{"formula": "H-covered Si0.5Ge0.5(100)(2×1) (two H per dimer, one on each atom)", "case": "recoil ejection of GeH from the surface, recoil group: whole GeH, direction: outward normal, Ge-Si bonds to surface: 3, depth of group's Ge below highest atom: 1.49 Å, cell: 1.22 nm², temperature: 0 K", "xc": "DFT (r2SCAN)", "mean Ge-Si bond length between it and the substrate before the kick [Å]": 2.42, "intragroup Ge-H bond length before the kick [Å]": 1.54, "group Bader charge q_Bader before recoil [e]": -0.25}
{"formula": "gas-phase oxygen transfer Ir(acac)(cod) + N2O → IrO(acac)(cod) + N2", "case": "acac: acetylacetonate, cod: 1,5-cyclooctadiene", "xc": "r²SCAN-D4//ωB97X-D3(BJ)", "remark": "the same calculation in ωB97M-V missed its lab check on activation energies; spin-contaminated; strong spin-orbit coupling is left out; a far lower saddle may exist", "ΔH‡ (298 K, singlet path, vs. separated reactants) [kJ mol⁻¹]": 120.3}
{"formula": "Ge4Se3S", "sg": "P-1", "case": "interstitial Pd, an ordered alloy", "xc": "hybrid DFT (HSE06)", "remark": "a lower state may be missing; a charge may not be stable; this method missed its lab check on levels", "ZPL energy for electron capture by the +1 charge state [eV]": 1.14, "Franck-Condon shift d_FC for capture of an electron by a center of charge +1 [eV]": 0.34, "peak emission energy E_em for electron capture at charge +1 (if radiative) [eV]": 0.80, "photoluminescence linewidth at 300 K for recombination of a conduction-band electron with the defect in charge state +1 [eV]": 0.32}
{"formula": "hydroxylated α-Al2O3(0001) termination with 15.3 μ-OH/nm²", "case": "surface O atom (bonded to H and 2 Al, and to Al of the adsorbate; donating 2 H bonds to O; 0.2 Å above the adsorbate-free surface's top heavy atom) beside intact adsorbed Al(NMe2)3, surface coverage 0.73 nm⁻²", "xc": "r²SCAN on r²SCAN+rVV10 geometries", "net Bader charge of the oxygen atom in the ground state [e]": -1.56, "q_Bader(O) with the core hole (hole charge included) [e]": -0.99}
{"formula": "anatase TiO2", "sg": "I41/amd, no. 141", "case": "ruthenium interstitial migration, path: the lowest for long-range travel, charge +2", "xc": "DFT (r2SCAN)", "remark": "not checked against measurements", "energy barrier to migration with the cell volume changed hydrostatically by -1.5% [eV]": 1.589, "energy barrier to migration with the cell volume changed hydrostatically by +1.5% [eV]": 1.579, "diffusion barrier at -2% equibiaxial strain in the (001) plane [eV]": 1.619, "diffusion barrier at +2% equibiaxial strain in the (001) plane [eV]": 1.459, "activation energy for migration in the most favorable orientation, uniaxially stressed along [100] to -1% strain [eV]": 1.588, "activation energy for migration in the most favorable orientation, uniaxially stressed along [100] to +1% strain [eV]": 1.553}
{"formula": "polar orthorhombic (Pca21) HfO2 with Al on 3.12% of the cation sites and V on 3.12% of the cation sites", "case": "cell relaxed to zero stress, single Hf30AlVO64 SQS, all units switched together via the tetragonal structure", "xc": "DFT (LDA)", "remark": "not checked against measurements; the tetragonal structure is distorted", "energy barrier for polarization reversal [meV per formula unit]": 51.2, "energy of the switched state relative to the initial state, with the dopant sites unchanged [meV per formula unit]": 1.4, "ferroelectric polarization P_s along c, half of the total reversal 2P_s [μC/cm²]": 53.3}
{"formula": "bixbyite (Ia-3) In2O3 with a hydroxylated (111) face carrying bridging OH at an areal density of 3.4 nm⁻²", "case": "C atom (in C6H6N; bonded to H and 2 C; one of 5 alike) of the adsorbed product of the step OH* + aniline → NHPh* + H2O, surface coverage 0.56 nm⁻²", "xc": "HSE06 ΔSCF on r²SCAN+rVV10 geometries", "remark": "not checked against measurements; the product may have lower forms", "core-level C 1s binding-energy shift (relative to C bonded to H and 2 C in gaseous aniline, C-C 1.39 to 1.40 Å) [eV]": -1.32}
{"formula": "gas-phase ion-pair formation e⁻ + Te(NH2)(NEt2) → Te(NH2)⁻ + NEt2⁺ (rearranged) + e⁻", "xc": "CCSD(T)//ωB97X-D3(BJ)", "remark": "not checked against measurements", "0 K thermochemical threshold energy [eV]": 5.41}
{"formula": "Ir(111) with no preadsorbed species", "case": "band of the antisymmetric Ge-H stretch of GeH3 bonded to Ir (one mode per cell) at the reacting site after the step GeH4 → GeH3* + H*, supercell cross-section 1.0 nm²", "xc": "r²SCAN+rVV10", "remark": "not checked against measurements; the product may have lower forms", "integrated IR absorption intensity per cell, polarised along the surface normal [km/mol]": 0.3}
{"formula": "surface step SiIOCH(CH3)2* → CH3CH(CH3)O* + SiI* on silicon/titanium-terminated C54-TiSi2(131), cell axes a < b < c", "xc": "RPBE//rev-vdW-DF2", "remark": "not checked against measurements", "ΔE_rxn (species adsorbed separately) [eV]": -0.49}
{"formula": "monoclinic HfO2", "case": "oxygen vacancy adjacent to niobium on the hafnium site, charge -3, spin 1, on the O site with 3 Hf at a mean 2.08 Å, about C1 symmetry, nucleus: Hf with 6 O at 2.11 to 2.46 Å and 1 Nb at 2.78 Å, 2.78 Å from the atom with the most spin", "xc": "DD-PBE0 on HSE06 geometries", "remark": "hardly checked against measurements for such a metal; the ground state is unsure; the isotropic part lacks core polarization", "isotropic component of the ¹⁷⁷Hf hyperfine tensor [MHz]": 63.4, "¹⁷⁷Hf dipolar HFC A_dip (A∥ = A_iso + 2A_dip) [MHz]": 4.05}
{"formula": "amorphous HfO2 on amorphous InGaZn4O7", "case": "O vacancy with added H (charge +3; 5.1 Å into the amorphous HfO2 from the interface; nearest its centre are H at 0.0 Å, O at 1.0 Å and O at 2.3 Å) in a stack", "xc": "PBEsol on HSE06 geometries", "remark": "atoms' shifts narrowly missed their lab check; one small model of the interface; includes a wider rearrangement of the stack; atoms move off their sites; the passivant doesn't stay bonded at the defect; the defect has rebonded away from its first site", "O 1s ΔBE due to the defect (initial state, single atom, r = 3.6 Å from the defect centre) [eV]": 0.51, "Hf 4f ΔBE due to the defect (initial state, single atom, r = 3.7 Å from the defect centre) [eV]": 0.41, "O 1s ΔBE due to the defect (initial state, single atom, r = 3.8 Å from the defect centre) [eV]": 0.30}
{"formula": "SiIN(CH3)2(ads) → N(CH3)2(ads) + SiI(ads) on Mo/Si-terminated t-MoSi2(110)", "xc": "RPBE//rev-vdW-DF2", "remark": "an adsorbate has partly split", "forward barrier E_a,fwd, referenced to the adsorbed reactant [eV]": 0.95}
{"formula": "a-In–Ga–Zn–O with cation ratio In:Ga:Zn = 10:1:1", "case": "O atom (neighbours In at 2.16 Å (which has 5 O), In at 2.30 Å (6 O), In at 2.30 Å (4 O), In at 2.40 Å (5 O), In at 2.48 Å (5 O); 2.68 Å from the defect) at an O vacancy holding one H (charge 0; as H on metal; the missing O was bonded to 2 In and 1 Ga; nearest metals Ga at 2.1 Å, In at 2.4 Å, In at 2.8 Å, In at 3.2 Å and In at 3.5 Å)", "xc": "DFT (r2SCAN)", "remark": "a learned potential made the glass; it may ionize in a larger cell; this form is never the stable one in HSE06", "s-orbital spin population in the atom's PAW sphere [electrons]": 0.006, "α minus β p-electron population in the atom's PAW sphere [electrons]": 0.041}
{"formula": "zinc-blende InP", "sg": "F-43m", "case": "P on In's site next to a vacancy of In, charge 0, spin 1/2, about Cs symmetry, nucleus: P with 3 In at 2.55 to 2.56 Å, with the most spin", "xc": "PBEsol on HSE06 geometries", "remark": "a lower, rearranged state exists", "spin-up minus spin-down electron count in the atom's Voronoi cell [electrons]": 0.578}
{"formula": "polar orthorhombic (Pca21) HfO2 with La on 12.5% of the cation sites and compensating vacancies on 3.12% of the O sites, with the dopants filling adjacent cation planes in turn, normal to the polar phase's b axis", "case": "fully relaxed Hf28La4O62 supercell, single-domain, x_1 along the long axis and x_3 along P, with P referenced to fluorite", "xc": "DFT (LDA)", "remark": "not checked against measurements", "d33 [pm/V]": -9.2, "d31 [pm/V]": 9.2, "d32 [pm/V]": -5.9, "d15 [pm/V]": 6.1, "d24 [pm/V]": 9.8, "d33,f (clamped film, along c) [pm/V]": -7.05}